First-principles data

r2SCAN+rVV10 run on La₃Mg₇Sn₄ (C2/m, no. 12), (112) face finished: surface formation energy = 0.9 J m-2
r²SCAN run on GdTh₅ (Cmmm, no. 65), (100) face finished: surface formation energy = 1.1 J m-2
r²SCAN run on CaTaO2N (Pnma), (010) surface finished: surface formation energy = 1.1 J m-2
r²SCAN run on PrCrGe₃ (P6₃/mmc, no. 194), (0001) face finished: surface formation energy = 1.1 J m-2
r2SCAN+rVV10 run on Zr₂NiAl₃ (R3̄m, no. 166), (123̄2) face finished: surface formation energy = 2.2 J m-2
r²SCAN run on Zn₁₂Ge₅O₂₀(CO₄) (P1, no. 1), (102̄) face finished: surface formation energy = 1.0 J m-2
r²SCAN run on RbMo3Se3 (P63/m), (31-40) surface finished: surface formation energy = 0.2 J m-2
r²SCAN run on Sn₂OF₅ (C2/m, no. 12), (100) face finished: surface formation energy = 0.4 J m-2
r²SCAN run on Ba₈Sr₇CaBi₈In₈O₄₈ (P1, no. 1), (11̄1) face (remark: may be polar) finished: surface formation energy = 1.1 J m-2
r²SCAN run on Rb₂Cd₂O₃ (P2₁/c, no. 14), (102̄) face finished: surface formation energy = 0.5 J m-2
r2SCAN+rVV10 run on Ga₂SiTe (I4̄2d, no. 122), (101) face finished: surface formation energy = 0.8 J m-2
r²SCAN run on Sr23ScHf4O32 (Cmmm), (001) surface finished: surface formation energy = 0.5 J m-2
r2SCAN+rVV10 run on CaCd₂Se₂S (Cmc2₁, no. 36), (110) face finished: surface formation energy = 0.5 J m-2
r²SCAN run on Sc₇Pt₂S₂ (C2/m, no. 12), (201̄) face finished: surface formation energy = 0.9 J m-2
r2SCAN+rVV10 run on HgZn₂Te₃ (Cc, no. 9), (010) face finished: surface formation energy = 0.3 J m-2
r²SCAN run on FeMo₁₇N₃₆ (Cm, no. 8), (101̄) face finished: surface formation energy = 2.2 J m-2
r²SCAN run on CaHg₇Zn₈S₁₆ (P1, no. 1), (21̄5) face finished: surface formation energy = 0.3 J m-2
r²SCAN run on Na₃BrCl₂ (P3̄m1, no. 164), (101̄1) face finished: surface formation energy = 0.3 J m-2
r²SCAN run on Ta₁₁OsSi₂₄ (C2, no. 5), (111) face finished: surface formation energy = 2.0 J m-2
r²SCAN run on ScInO₃ (R3̄, no. 148), (101̄4) face finished: surface formation energy = 1.5 J m-2
r²SCAN run on DyNi₂P₂ (I4/mmm, no. 139), (116) face, no spin finished: surface formation energy = 1.3 J m-2
r2SCAN+U+rVV10 run on CrTiNbO₆ (Pc, no. 7), (111̄) face finished: surface formation energy = 1.4 J m-2
r²SCAN run on Mo₂AlGe₃ (P3₂12, no. 153), (101̄1) face finished: surface formation energy = 1.9 J m-2
r²SCAN run on Sc₅SbSe₄ (Immm, no. 71), (011) face finished: surface formation energy = 0.7 J m-2
r²SCAN run on ZrCrMn (Pm, no. 6), (121̄) face finished: surface formation energy = 2.1 J m-2
r²SCAN run on FeNiPt₂ (P4/mmm, no. 123), (111) face finished: surface formation energy = 1.9 J m-2
r²SCAN run on Cs₂SeS (P31m, no. 157), (112̄0) face (remark: may be polar) finished: surface formation energy = 0.3 J m-2
r2SCAN+U+rVV10 run on CoAs2O6 (P-31m), (0001) surface finished: surface formation energy = 1.1 J m-2
r²SCAN run on Cu₃TaTe₂S₂ (Cmm2, no. 35), (110) face finished: surface formation energy = 0.4 J m-2
vdW-DF3-opt2 run on Zr₂AsTe₂ (R3̄m, no. 166), (0001) face finished: surface formation energy = 0.2 J m-2
r²SCAN run on wurtz-stannite Li₂CdSnS₄, (110) face finished: surface formation energy = 0.3 J m-2
r²SCAN run on InAl₄Sb₅ (Imm2, no. 44), (110) face finished: surface formation energy = 0.7 J m-2